transition-state theory on r2SCAN+rVV10 run on bare (0001) face of ruthenium, reaction [C6H17N2Si]* + Ru(dmpd)2 → dmpd* + [C6H17N2Si]Ru(dmpd)* (Ru(dmpd)2 = bis(2,4-dimethylpentadienyl)ruthenium) at a full inhibitor layer of bis(dimethylamino)dimethylsilane (bound by SiMe2(NMe2)2 → SiC6H17N2* + ½ H2; 1.9 per nm²), cell footprint 1.57 nm², gas pressure set to 10 Pa (remark: not checked against measurements; from a constrained structure, not a true saddle; with estimated vibrations) finished: log10 of the prefactor of the reaction from the adsorbed state in s⁻¹ (250 °C) = 12.3, log10 of the rate constant of the reaction from the adsorbed state in s⁻¹ (250 °C) = -20.6
transition-state theory on r2SCAN+rVV10 run on single Cu adatom on Cu(111) with a 3:1 Cu:Ir mixed surface layer (remark: not checked against measurements; the added element's arrangement is assumed) finished: rate per path of hopping in the easiest direction (25 °C) = 3.2e+07 s⁻¹, rate per path of hopping in the easiest direction (100 °C) = 3.1e+08 s⁻¹, rate per path of hopping in the easiest direction (250 °C) = 4.1e+09 s⁻¹, rate per path of hopping in the easiest direction (400 °C) = 1.7e+10 s⁻¹
scalar-relativistic r2SCAN run on an isolated pair of neutral He and Ta atoms, lowest electronic state found finished: energy of the next electron configuration found above the lowest (0.6 Å apart) = 0.40 eV, energy of the next electron configuration found above the lowest (0.7 Å apart) = 0.26 eV, energy of the next electron configuration found above the lowest (0.8 Å apart) = 0.24 eV, energy of the next electron configuration found above the lowest (0.9 Å apart) = 0.31 eV, energy of the next electron configuration found above the lowest (1 Å apart) = 0.44 eV, energy of the next electron configuration found above the lowest (1.1 Å apart) = 0.37 eV
optB86b-vdW on r2SCAN geometries run on tetragonal NTi2 (space group P42/mnm, tetragonal), Mo dissolved, chemical potentials bounded by the elemental phases or spontaneous vacancy formation, competing compounds not considered (remark: the same calculation in r2SCAN missed its lab check) finished: equilibrium activation energy of diffusion by Ti vacancies, from its most stable site (Ti-rich) = 6.82 eV, equilibrium activation energy of diffusion by Ti vacancies, from its most stable site (N-rich) = 4.65 eV
one-shot HSE06 on r2SCAN+rVV10 orbitals and geometries run on free-standing ZrO2 slab (parent phase: polar orthorhombic Pca21, orientation: (100), cation layers: 8), polar c axis, bare surfaces (remark: not checked against measurements) finished: surface energy (mean of both faces) = 1.38 J/m2, energy relative to the bulk monoclinic (P21/c) phase = 339.2 meV per cation, energy of the crystal that it was cut from relative to the bulk monoclinic (P21/c) phase = 62.4 meV per cation
r2SCAN+rVV10 run on Ba-substituted perovskite SrTiO3 (4 Ba on Sr sites per 8 formula units), one quasi-random cell, (001) film at -1% biaxial strain, space group P42mc (remark: not checked against measurements; for one orientation of the dopants) finished: share of O in the valence band edge = 0.99, share of Ti in the conduction band edge = 0.96
r2SCAN meta-GGA run on monoclinic GaInO4Zn (space group P2/m, monoclinic), complex of N replacing O and antisite Zn on the Ga sublattice (N(O)–Zn(Ga)), Ga and Zn ordered in rows, charge +3, C1 symmetry, local vibrational mode: the 2nd highest of 3, an asymmetric O-N-O stretch finished: share of the mode's kinetic energy (on the defect's N) = 0.61, share of the mode's kinetic energy (on an O 1.36 Å from the defect's N, the higher in share of 2 such) = 0.23, share of the mode's kinetic energy (on an O 1.36 Å from the defect's N, the lower in share of 2 such) = 0.14
r2SCAN+rVV10//rev-vdW-DF2 run on surface reaction CHNC(CH3)NC* + O* ⟶ CNC(CH3)NC* + OH* on the Rh(111) slab (remark: the same calculation in rev-vdW-DF2 missed its lab check; the slab's lower magnetic state isn't used) finished: activation barrier from the separately adsorbed reactants = 1.52 eV